First-principles data

We ran GGA-PBE on TiSi (Cmmm) (-1.6% uniaxial strain along [001]) (remark: doubtful) and found that its energy relative to the unstrained cell is 1.931 meV/atom.

When Al₃AsSb₂ (#156) ((112̄0)-plane biaxial strain: -1.5%) is calculated with PET-MAD-S 1.6+D3(BJ) (machine-learned potential), the energy relative to the unstrained cell is 4.618 meV/atom and the mean in-plane stress, positive in tension is -1.827 GPa.

We ran PET-OMAD-S (machine-learned potential) on an ultrathin sheet of MoSSe (biaxial strain ε∥ = +2%) and found that its energy relative to the unstrained cell is 11.20 meV/atom and its mean in-plane stress, positive in tension is 2.904 N/m.

We ran DFT-LDA on Ru₂AlKO₆ (#44) ((001)-plane biaxial strain: -1%) and found that its energy relative to the unstrained cell is 1.935 meV/atom and its mean in-plane stress, positive in tension is -3.067 GPa.